First-principles data

Within HSE06 on r2SCAN geometries, Zn-doped 4H-SiC (P6₃mc, 1.3×10²¹ cm⁻³, 2.78% of C sites substituted) (ordered array of neutral impurities on hexagonal (h) sites, 4 nearest-neighbor Si, pure host's r2SCAN lattice, local symmetry 3m, spin-orbit coupling neglected) (remark: not checked against measurements; another form is close in energy, and other methods may prefer it) is found to have a calculated mean energy of the majority-spin Zn p level in the gap (above the valence band edge) of 1.24 eV, a calculated bottom of the majority-spin Zn p level in the gap (above the valence band edge) of 1.18 eV, a calculated top of the majority-spin Zn p level in the gap (above the valence band edge) of 1.27 eV, a filling of the majority-spin Zn p level in the gap of 100 % and a share on Zn of the majority-spin Zn p level in the gap of 28 %.